Calculated properties

According to r²SCAN, copper at the iron position in CFeY2Zn in P4/mmm (1 in every 6 substituted) has a lattice constant a of 4.974 Å, a lattice constant c of 3.638 Å, a mean distance from the doped site to its 2 nearest neighbours of 1.878 Å and a change in volume per atom of 0.826 %.
According to GGA-PBEsol, the full-Heusler Ni2SnZr(110) surface (6.6 Å thick layer) has a work function of 4.13 eV.
At the r²SCAN level, TaPt in Cmcm shows a density of states within about 0.2 eV of the Fermi level of 0.782 states/eV per atom and a mean Fermi velocity of 3.361 10⁵ m/s.
According to LDA, the (010) surface of Pb3SnS4 in P21/m (10.3 Å film) has an electron affinity of 3.94 eV.
According to HSE03, the (110) surface of HfNiGe in F-43m (10.2 Å film) (remark: doubtful: it includes the strain energy of another functional's geometry) has a surface energy of 2.36 J/m².
At the GW (G0W0 from HSE06) level, antifluorite CMg2 shows a theoretical widest gap near the Fermi level of 1.259 eV and a theoretical gap between filled and empty levels of 1.259 eV.
According to GGA-PBEsol, Co7Rh5 in P3m1 has a density of states within about 0.4 eV of the Fermi level of 1.218 states/eV per atom, a spin polarisation near the Fermi level of -10.50 %, a shear modulus (Hill average) of 120.2 GPa, a Young's modulus (Hill average) of 310.2 GPa, an elastic constant C11 of 432.2 GPa and an elastic constant C12 of 180.0 GPa.
At the PET-OMat-S (machine-learned potential) level, tin at the indium position (next to 2 As and 2 Sb) in Al3As4In3Sb2 in Cm (1 in every 9 substituted) shows a substitution energy of 0.32 eV.
According to r²SCAN, the Ge3NiPt2Ti3(11-20) surface in P3m1 (8.2 Å thick layer) has a mean distance to the nearest neighbour of 2.439 Å, a distance between the film's outermost nuclei of 6.486 Å and a shortest distance between two atoms of 2.342 Å.
According to HSE, lithium at the sodium position in KNaO6Ru2 in C2/c (16.7% Li-doped) (remark: not the ground state) has a lattice constant a of 8.059 Å, a lattice constant b of 13.73 Å, a lattice constant c of 6.903 Å, a mean distance from the doped site to its 4 nearest neighbours of 2.136 Å and a change in volume per atom of -1.227 %.
According to r²SCAN, an ultrathin sheet of AsSSbSc2Te5 has a mean distance to the nearest neighbour of 2.698 Å, a height between the outermost atoms of 7.098 Å, a lattice constant a of 4.030 Å, a lattice constant b of 7.303 Å, a mean distance from Sb to its 6 nearest neighbours of 3.083 Å and a mean distance from As to its 6 nearest neighbours of 3.045 Å.
According to LDA, sulfur at the iodine position in ClCr2ISe2 in Pmm2 (1 in every 4 substituted) (remark: doubtful: it includes the strain energy of another functional's geometry) has a substitution energy of 0.58 eV.
According to GGA-PBEsol, BaCuScTe3 in P21/m has a volume of 29.3 Å³ per atom.
According to HISS, As2Au2C4TaZr7 in Cm (closely spaced dopants) (remark: doubtful: it includes the strain energy of another functional's geometry) has an interaction energy of the pair (negative for attraction) of -0.012 eV.
At the DD-RSH-CAM level, iron at the silicon position in akimotoite (MgO3Si) in R-3 (1 in every 14 substituted) shows a theoretical gap between filled and empty levels of 5.490 eV, a net spin moment of the cell of 2 μB and a largest spin moment on one atom of 2.446 μB.
According to EV93, the Mo4TaTi(010) surface in Cmmm (4.8 Å thick layer) has a work function of 3.17 eV.
According to M06-SX, the neutral helium interstitial in Al2Cl8V in C2/c (44-atom supercell) has a theoretical widest gap near the Fermi level of 5.172 eV, a theoretical gap between filled and empty levels of 5.172 eV, a net spin moment of the cell of 12 μB and a largest spin moment on one atom of 2.716 μB.
According to HSE, the AsGa3InN3(010) surface in Cm (7.0 Å thick layer) has a theoretical band gap of 1.49 eV.
At the GGA-PBEsol level, the O7PV3(11-20) surface in R3m (4.0 Å thick layer) shows an ionization potential of 3.83 eV.
At the r²SCAN level, the Hf2Mo3Si4(010) surface in P21/c (13.4 Å thick layer) shows a mean distance to the nearest neighbour of 2.515 Å, a distance between the film's outermost nuclei of 11.91 Å and a shortest distance between two atoms of 2.376 Å.
At the r2SCAN+rVV10 level, Ni3Ag3Au2In16 in I222 shows a density of states within about 0.4 eV of the Fermi level of 0.402 states/eV per atom.
According to HSE, a neutral bromine vacancy (site 2 of 4) in a sheet of Br8Nb3 (33-atom supercell, Br-rich conditions) (remark: doubtful: it includes the strain energy of another functional's geometry) has a formation energy of 3.27 eV.
At the GGA-PBEsol level, the (110) surface of Hf2Au3 in P4/nmm (9.9 Å film) shows a work function of 4.49 eV.
At the TM level, a neutral antimony vacancy (4-fold site) in La2MgNi4Sb3 in P-4m2 (30-atom supercell) shows a density of states within about 0.4 eV of the Fermi level of 0.733 states/eV per atom.
According to r2SCAN+SOC, zinc at the cadmium position in CdGe2Y2 in P4/mbm (1 in every 6 substituted) has a density of states within about 0.4 eV of the Fermi level of 0.271 states/eV per atom.
At the BLYP level, the Hf2PtV(110) surface in P4/mmm (4.6 Å thick layer) (remark: doubtful: it includes the strain energy of another functional's geometry) shows a surface energy of 1.43 J/m².
At the r2SCAN-L level, tin at the aluminum position in AlCu3Te4 in P-43m (1 in every 4 substituted) shows a density of states within about 0.4 eV of the Fermi level of 0.513 states/eV per atom.
According to PET-OMat-S (machine-learned potential), Au2MgY in P4/mmm has a volume of 20.9 Å³ per atom.
At the GGA-PBEsol level, a neutral selenium vacancy (4-fold site) in Cr3Se8 in R-3 (33-atom supercell, Se-rich conditions) shows a formation energy of 2.41 eV.
At the r2SCAN+rVV10 level, the OZr2(11-20) surface in P-3m1 (4.9 Å thick layer) shows a density of states within about 0.2 eV of the Fermi level of 0.782 states/eV per atom.
According to r²SCAN, a neutral Cu-on-Zr antisite (16-fold site) in ZrCu3 in C2/m (36-atom cell, Cu-rich) has a formation energy of -0.06 eV.
At the HSE level, Hf substituting for Zr in Zr6InAl in Pm-3 (1 in 24) shows a density of states within about 0.4 eV of the Fermi level of 0.860 states/eV per atom.